| crystal | symmetry | system | method | remark | result |
|---|---|---|---|---|---|
| pristine monoclinic ZrO2(-111) | - | C atom (in C9H24HfN3; bonded to 3 H and C; one of 3 alike) of the adsorbed product of the step Hf(NEtMe)4 → Hf(NEtMe)3* + NEtMe*, θ = 0.75 nm⁻² | r2SCAN+rVV10 | the product may have lower forms | C–H bond length 1.09 angstrom; interatomic distance between bonded C atoms 1.52 angstrom; vertical offset Δz from the highest non-H atom of the pre-adsorption surface 3.5 angstrom |
| M-phase (P21/c) Hf0.5Zr0.5O2 (010) film with 6 layers of metal ions and vacuum on both sides | - | Hf planes alternating with Zr planes, H2O coverage: 3 per 27 Å² cell on each face | r2SCAN+rVV10 | not checked against measurements | E_rel w.r.t. monoclinic P21/c bulk and H2O(g) at 0 K -165.3 meV per cation |
| SiO2 (silicon(IV) oxide) | P3121, trigonal | alpha-quartz form, [2-1-10] tensile test, cell otherwise relaxed | r2SCAN | past the first instability in r2SCAN | smallest Christoffel matrix eigenvalue ρv² over all directions at 35% tensile strain 16.7 GPa |
| reaction Ru(Me-amd)(CO)* → Ru(CO)* + Me-amd* on Al-terminated RuAl(100) | - | Me-amd: N,N'-dimethylacetamidinate | optB88-vdW//rev-vdW-DF2 | this method puts whole depositions too far uphill | ΔE_rxn (species adsorbed separately) 0.00 eV |
| bare Mo(110) surface | - | reaction [C5H14NSi]* + Mo(MeCp)(CO)2(NO) → MeCp* + [C5H14NSi]Mo(CO)2(NO)* (Mo(MeCp)(CO)2(NO) = dicarbonyl(methylcyclopentadienyl)(nitrosyl)molybdenum) at a full inhibitor layer of (dimethylamino)trimethylsilane (bound by SiMe3(NMe2) → SiC5H14N* + ½ H2; 2.0 per nm²), 10 Pa gas pressure, 1.54 nm² cell | transition-state theory on rev-vdW-DF2//r2SCAN+rVV10 | not checked against measurements; from a constrained structure, not a true saddle; with estimated vibrations | log10 of the forward rate constant from the adsorbed state (s⁻¹) at 250 °C -11.7 |
| Al_Ti in a-TiSi | - | avg. over sites | PBEsol on r2SCAN geometries | not checked against measurements; a learned potential made the glass; some hops end in hardly any well; some hops differ from the host atom's; sites were chosen for an easy hop of the host's atom | ΔE_a vs Ti self-diffusion, vacancy hop (barrier difference − binding) -0.58 eV |
| rutile SnO2 | P42/mnm | Sc on Sn's site, charge -1, no free-carrier scattering, 1e20 defects/cm³ | HSE06 (partly with r2SCAN force constants) + T-matrix and Boltzmann transport | the same calculation in r2SCAN missed its lab check on dopants that give free carriers; the defect's scattering is probably a little low | average inverse phonon lifetime due to defects at 1.5 THz 0.34 ns⁻¹; average inverse phonon lifetime due to defects at 2 THz 1.0 ns⁻¹; average inverse phonon lifetime due to defects at 3 THz 5.8 ns⁻¹; average inverse phonon lifetime due to defects at 4 THz 25 ns⁻¹; average inverse phonon lifetime due to defects at 6 THz 45 ns⁻¹; average inverse phonon lifetime due to defects at 8 THz 43 ns⁻¹ |
| isolated Ir adatom on H-passivated Si(111) with one H per top-layer Si atom | - | - | PBEsol | the same calculation in r2SCAN+rVV10 missed its lab check on barriers; the search for paths was incomplete; a saddle lies slightly off the traced path; it lies within the top layers, so is no ordinary adatom | E_a for hopping along the fast-diffusion direction 0.834 eV |
| reaction AlH(iPr-amd)* → AlH* + iPr-amd* on Cu(111) | - | iPr-amd: N,N'-diisopropylacetamidinate | harmonic transition-state theory on rev-vdW-DF2 | this method missed its lab check on barriers; DFT didn't follow the whole path | decadic logarithm of the forward rate coefficient in s⁻¹ at 200 °C -4.5; decadic logarithm of the forward rate coefficient in s⁻¹ at 300 °C -1.6; decadic logarithm of the forward rate coefficient in s⁻¹ at 400 °C 0.4; log10 of the site-normalized backward rate constant in s⁻¹ at unit coverages, 300 °C 11.5 |
| Zr-substituted Pca2₁ HfO2, 25% of cation sites | - | at zero stress, single quasirandom Hf24Zr8O64 supercell without domain walls, tensor axes: 1 long axis, 3 along P (P = 0 in fluorite) | PBEsol | not checked against measurements | d33 -2.1 pm/V; d31 -2.5 pm/V; d32 -2.1 pm/V; d15 -2.6 pm/V; d24 7.9 pm/V; effective thin-film piezoelectric constant d33,f, clamped in plane, along c -3.62 pm/V |
| an isolated pair of neutral Na and Ti atoms | - | lowest electronic state found, spin-unrestricted | scalar-relativistic r2SCAN | - | S² expectation value at an internuclear distance of 0.9 Å 0.78; S² expectation value at an internuclear distance of 1 Å 3.87; S² expectation value at an internuclear distance of 1.1 Å 3.89; S² expectation value at an internuclear distance of 1.2 Å 3.89; S² expectation value at an internuclear distance of 1.3 Å 3.83; S² expectation value at an internuclear distance of 1.4 Å 3.83 |
| pristine am-InGaZnO4 surface | - | O atom (bonded to N) of intact adsorbed N2O, θ = 0.86 nm⁻² | r2SCAN ΔSCF on r2SCAN+rVV10 geometries | not checked against measurements; one small patch, and a learned potential made the glass; less sure, as electrons probably drifted into a level that the hole pulls down | O 1s binding energy minus that of O bonded to N in gaseous N2O -0.25 eV; final-state contribution to the O 1s core-level shift relative to O bonded to N in gas-phase N2O -2.05 eV |
| third transition state in the aqueous cleavage of the Ge-H bond of GeH3-H by OH⁻ | - | 3 further explicit waters, etchant at 1 mol/L, associative path; at this point: H transfer | B3LYP-D4/C-PCM | - | Ge-H bond distance (bond to the leaving group) 3.404 angstrom; magnitude of the imaginary wavenumber 944 cm^-1 |
| clean MgO(100) | - | surface O atom (bonded to 4 Mg, and to Hf of the adsorbate; 0.5 Å above the adsorbate-free surface's top heavy atom) beside intact adsorbed HfCl4, θ = 0.71 nm⁻² | r2SCAN+rVV10 | a bond of the surface opens | O–Mg bond length 2.30 angstrom; O–Hf(ads) bond length 1.92 angstrom |
| gas-phase reaction InMe2(NEtMe) → InMe(NEtMe) + Me | - | - | r2SCAN-D4//PBE0-D3(BJ) | not checked against measurements | bond-breaking enthalpy at 298 K 236.6 kJ mol⁻¹ |
| MoO2(NH)Br* → MoO2Br* + NH* on the Mo/N-terminated β-Mo2N(001) surface | - | - | harmonic transition-state theory on RPBE//rev-vdW-DF2 | - | log10 of the site-normalized backward rate constant in s⁻¹ at unit coverages, 300 °C 5.0 |
| the reaction CH3N(CH)CH2CH2N(CH3)CH3* → CH3N(CH)CH2CH2N(CH2)CH3* + H* on Al/Co-terminated CoAl(110) | - | - | r2SCAN+rVV10//rev-vdW-DF2 | the same calculation in rev-vdW-DF2 missed its lab check; the slab's lower magnetic state isn't used | activation energy (E_a) relative to the adsorbed reactant state 0.71 eV |
| (Mg, O)-codoped zb-GaN (Mg on 4.17% of cation sites, O on 4.17% of anion sites) | - | σ = 0, single SQS configuration, Ga46Mg2N46O2 | HSE06 on r2SCAN+rVV10 geometries | not checked against measurements | VBO vs. wurtzite phase, anion-site alignment 0.02 eV; CBM relative to wurtzite CBM (aligned at the anions) -0.18 eV |
| reaction CBrI2(g) + e⁻ → CBrI⁺(g) + I(g) + 2e⁻ | - | - | B2GP-PLYP-D3(BJ)//ωB97X-D3(BJ) | not checked against measurements | thermochemical onset at 0 K 10.21 eV |
| bare Ru(0001) surface | - | bis(ethylcyclopentadienyl)ruthenium adsorbed on a full inhibitor layer of butylphosphonic acid (bound by BuPO3H2 → PC4H10O3* + ½ H2; 5.7 per nm²), 10 Pa gas pressure, 1.57 nm² cell | transition-state theory on r2SCAN+rVV10 | not checked against measurements; the reference layer relaxed to a lower form; with estimated vibrations | base-10 logarithm of the equilibrium fractional coverage of the intact adsorbate at 250 °C, without reactions -7.7 |
| gaseous SeCl(OiPr)⁻ | - | doublet, anion of: chloro(isopropoxo)selenium | ωB97X-D3(BJ) | - | q_Hirshfeld(Se) -0.07 e; q_Hirshfeld(Cl) -0.62 e; net Hirshfeld charge on the OiPr ligand -0.32 e; unpaired spin population on selenium from Hirshfeld analysis 0.75; unpaired spin population on chlorine from Hirshfeld analysis 0.10; Hirshfeld spin population of the OiPr group 0.16 |
| CuCl(110) | - | ligand transfer Cl* + H(Me2amd) → Me2amd* + HCl (Me2amd = N,N'-dimethylacetamidinate), which hands Me2amd to a top Cu atom (originally bonded to 3 Cl), 1.60 nm² cell | RPBE//r2SCAN+rVV10 | r2SCAN+rVV10 missed its lab check on barriers; a higher saddle may lie on the way; the product has a lower form; the whole slab distorted, so it may not be the real surface | E_a,overall (largest rise from any state to a later one, incl. desorption) 1.62 eV |
| F at the Mo(110)/bcc Ta(110) coincidence interface | - | one impurity atom per 0.63 nm², near-coincidence match of 9:8 surface cells, in-plane rotation 19.5°, misfit accommodated by straining the tantalum 1.1% and 1.1% | PBEsol | not checked against measurements; an idealized interface, with no sites tried inside the Ta; an atom of the conductor has entered the other material; a lower, rearranged form isn't counted | ΔE_seg for the most stable segregation site, bulk Mo substitutional reference (negative = attractive) -2.03 eV |
| amorphous TiO2 surface bearing 4.1 OH groups per nm² | - | reaction O-[C4H12NSi]* + Ti(NMe2)4 → O-Ti(NMe2)3* + [C4H12NSi]NMe2* (Ti(NMe2)4 = tetrakis(dimethylamido)titanium) at a full inhibitor layer of bis(dimethylamino)dimethylsilane (bound by SiMe2(NMe2)2 + H* → SiC4H12N* + C2H7N; 2.0 per nm²), 1.46 nm² supercell | optB88-vdW//r2SCAN+rVV10 | not checked against measurements; from a constrained structure, not a true saddle; one patch of a glass that a learned potential made; the true top may be higher | transition-state level, with the zero of energy at the separated reactants 0.14 eV; activation energy E_a referenced to the adsorbed state 1.30 eV |
| ZrSi (zirconium monosilicide) | Cmcm, orthorhombic | Si_{i} center | RPBE | the same calculation in r2SCAN missed its lab check on diffusion in compounds; a lower path may exist | migration barrier along b 2.49 eV; activation energy for diffusion along b (formation + migration), stoichiometric crystal at 300 °C 6.84 eV |
| transition state for Cl diffusion into Al/Rh-terminated RhAl(110) | - | 1.3 Cl atoms/nm², between its most stable site on the surface and that 2.15 to 4.3 Å deep | rev-vdW-DF2 | the saddle leads to a state with a displaced host atom | shortest Cl–Al distance 2.17 angstrom; shortest Cl–Rh distance 2.20 angstrom |
| the gas-phase ion-pair formation e⁻ + Nb(NtBu)Br2 → Nb(NtBu)Br⁺ + Br⁻ + e⁻ | - | - | PBE0-D3(BJ)//ωB97X-D3(BJ) | not checked against measurements | thermochemical onset at 0 K 7.76 eV |
| 180° domain wall on the (21-30) plane in wurtzite CdSe | - | an IDB* broken by a kink at every 2.5 cells, which steps forward by shifting these kinks along | r2SCAN+rVV10 | not checked against measurements | domain wall energy 122.7 mJ/m²; activation energy per unit area for moving the entire domain wall one step 60.6 mJ/m²; activationless field for motion of the whole domain wall at 0 K 18 MV/cm; polarisation difference between the two domains separated by the wall 98.0 μC/cm² |
| O-substituted wurtzite Al0.67Sc0.33N (anion-site fraction 12.5%) with compensating cation vacancies (cation-site fraction 4.17%) | - | σ = 0, single SQS configuration, Al30Sc16N42O6 | r2SCAN+rVV10 | - | unit-cell volume per cation site 22.97 Å3; c/a lattice parameter ratio 1.516; ū (cell-averaged internal parameter) 0.4042 |
| amorphous InGaZnO_x (In/Ga/Zn molar ratio 1/1/2) | - | Ga atom (neighbours O at 1.93, 1.95, 1.98, 1.98 and 1.99 Å; nearest metal Zn at 2.81 Å), defect-free quenched configuration #6 | HSE06 ΔSCF on r2SCAN geometries | not checked against measurements; a learned potential made the glass | Ga 2p core-level shift (CLS) from the mean Ga binding energy in the pristine film 0.09 eV |
| gas-phase dissociation GaF3(py) → GaF2(py) + F | - | py: pyridine | PBE0-D3(BJ)//ωB97X-D3(BJ) | not checked against measurements | energy required to break the bond at T = 0 K 5.49 eV |
| NiAs-type IrSn | P63/mmc, hexagonal | monocrystalline with (0001) top facet, current flow along [11-20], zero surface specularity | r2SCAN + a Boltzmann size-effect model | not checked against measurements; its bulk resistivity comes from a calculation that missed its lab check | resistivity of a 5 nm wide square wire at 295 K 29.5 μΩ-cm; resistivity of a 10 nm wide square wire at 295 K 18.5 μΩ-cm; resistivity of a 20 nm wide square wire at 295 K 13.0 μΩ-cm |